Computed values

Ni-Al compound Ni₂Al₃ (P3̄m1, no. 164), B in an interstitial position (Bᵢ), B on the Ni site with the host atom pushed off it, p(B₂H₆) = p(H₂) = 1 bar, assuming no compound formation by r²SCAN (remark: not checked against measurements; the lowest interstitial has a host atom off its site, which may take a high barrier to reach; in the undisturbed crystal it would dissolve less, bind to vacancies more strongly and perhaps move faster; beyond the dilute limit, so only a formal value) -> log₁₀ solubility of B (B/host atomic ratio) at 800 °C -1.3
bare MgO(100), ordered monolayer of the amine C10H6F17N (R-NH2 → RNH2*, R = 1H,1H,2H,2H-perfluorodecyl) by rev-vdW-DF2 (remark: not checked against measurements; a small difference, which magnifies errors) -> differential reaction energy per molecule from 2.84 to 3.25 molecules/nm² (negative = favorable) -0.4 eV, differential reaction energy per molecule from 3.25 to 3.79 molecules/nm² (negative = favorable) -1.2 eV
indium zinc oxide (amorphous, 2 In per 1 Zn), O atom (neighbours Zn at 1.92 Å (which has 4 O), In at 2.07 Å (5 O), In at 2.10 Å (6 O), In at 2.42 Å (6 O); 1.86 Å from the defect) at an O vacancy (charge +2; the missing O was bonded to 3 In and 1 Zn; nearest metals Zn at 1.9 Å, In at 2.3 Å, In at 2.6 Å, In at 2.7 Å and In at 3.2 Å) by r²SCAN with a full core hole (remark: such values missed their lab check; a learned potential made the glass) -> E_onset(with defect) − E_onset(without defect) for the same atom's O K-edge absorption 0.49 eV, defect-induced shift of the same atom's O K-edge absorption centroid 0.09 eV
ZnSnO₃ (amorphous), reaction Sn-O + H2 → Sn-H + H-O of one molecule with one Sn-O bond, a single bond of length 1.96 Å selected for low TS energy, target Sn bound to 5 O, departing O bound to 2 Zn plus 1 Sn at 104° and 124° from the bond by PBE0-D3(BJ) on r²SCAN+rVV10 geometries (remark: the same calculation in r2SCAN+rVV10 missed its lab check on reaction energies; a learned potential made the glass; the search is unsure in glasses with a metal; reducing the cations instead may be far more favourable; the attacked bond doesn't fully break; the energy may include a settling of the glass) -> ΔE_rxn (vs. free molecule + empty glass, negative = favourable) 0.36 eV
the aqueous equilibrium [Pt(OH)4(H2O)2] + C3H4N2 ⇌ [Pt(C3H4N2)(OH)4(H2O)] + H2O, ligand, in any protonation state: imidazole by DLPNO-CCSD(T)/CBS//B3LYP-D4 plus ωB97M-V/SMD solvation with no outer waters (remark: not checked against measurements, and ωB97M-V/SMD's mean absolute error on binding constants is 9.3 log units) -> log_10 K (25 °C) 12.6
bare AlN(10-10), surface Al atom (bonded to 3 N, and to N of the adsorbate; level with the adsorbate-free surface's top heavy atom; one of 2 alike) beside reacted HfCp(NMe2)3 (split into C9H17HfN2 (on Al and N) and C2H6N (on Al)), coverage 0.59 per nm² by HSE06 ΔSCF on r²SCAN+rVV10 geometries (remark: its lab check passed, but had no case like this; other products may be lower) -> ΔBE(Al 2p3/2) vs. the substrate peak 0.64 eV
HfZrO4 (P21), Sc on Hf's site, an ordered alloy, in the growth that favours it most, with chemical potentials relative to the elements of -8.01 eV for Sc and -9.21 eV for Hf by r²SCAN with HSE06 band edges + a polaron self-interaction correction (remark: not checked against measurements) -> defect formation energy ΔHD,q (q = 0, EF = EV) 1.57 eV
reaction Si3H8* → SiH3SiH2* + SiH3* on Ru/Si-terminated CsCl-type RuSi(110) precovered with 3.1 PF3 per nm², simulation cell of 0.97 nm² in the surface plane by rev-vdW-DF2 (remark: the saddle has no imaginary mode on a rigid slab; the barrier may be too low, as DFT didn't follow the whole path) -> Si–Si separation in the transition state of the bond undergoing scission 3.62 Å, q_ads(TS), net Bader charge 0.28 e, ZPE(TS) − ZPE(reactant state) -0.01 eV
β-Si₃N₄(0001) functionalized with 6.0 NH₂ and 6.0 NH per square nanometer, reaction N-SiH2I* + NH2 → N-SiH2(NH2)* + I (ligand's substitution by a radical; following N-H* + SiH2I2 → N-SiH2I* + HI; the grafted Si is bonded to one NH of the surface), periodic cell with a 1.50 nm² cross section by HSE06-D3(BJ)//r²SCAN+rVV10 with a CCSD(T) cluster correction (remark: not checked against measurements; the products apart lie too high, without the free I atom's spin-orbit coupling) -> overall reaction energy ΔE (isolated reactants → isolated products) -1.01 eV
uncoated TiC(100) substrate, ordered monolayer of the thiol C18H38S (R-SH → RS* + ½ H2, R = octadecyl), 3.57 × 10¹⁴ molecules/cm², 1 per cell by BEEF-vdW on rev-vdW-DF2 geometries (remark: this kind of calculation missed its lab check; such changes were mostly too negative) -> overlayer-induced change in work function ΔW -1.69 eV
single adatom of Co on Cu(111) with one quarter of its top-layer sites taken by Au by transition-state theory on RPBE with r²SCAN+rVV10's prefactor (remark: not checked against measurements; the added element's arrangement is assumed) -> hopping rate per path in the easiest direction at 25 °C 1.5e+08 s⁻¹, hopping rate per path in the easiest direction at 100 °C 9.9e+08 s⁻¹, hopping rate per path in the easiest direction at 250 °C 8.7e+09 s⁻¹, hopping rate per path in the easiest direction at 400 °C 2.9e+10 s⁻¹
polar o-phase (Pca21) Hf₀.₅Zr₀.₅O₂ (010) film with 6 layers of metal ions and vacuum on both sides, spontaneous polarization along c, alternate-plane Hf/Zr ordering, 2×1 surface cell, unterminated, 1 Sr_Hf and 1 V_O in a 53 Å² cell, dopants in the central cation layers by one-shot HSE06 on r²SCAN+rVV10 orbitals and geometries (remark: not checked against measurements; includes a lasting rearrangement of the host; the k-mesh can miss a band edge) -> ionization energy of the surface with the higher vacuum level 8.83 eV, surface ionization potential on the side where the vacuum level lies lower 7.54 eV, electron affinity (E_vac − EC), higher-E_vac face 4.35 eV, electron affinity χ at the face with the lower vacuum level 3.06 eV, calculated energy gap (counting any surface states) 4.48 eV